Si₆CGe₅ in Pmm2, neutral carbon monovacancy, 48-atom cell, from the pure elements; PET-OMAD-S (machine-learned potential); formation energy E_f: 0.4 eV
Mg₂AlN₂I in I4̄m2, gallium-for-magnesium substitution (4-fold site), 1 in 10; SevenNet-0 (machine-learned potential); substitution energy E_sub: 0.3 eV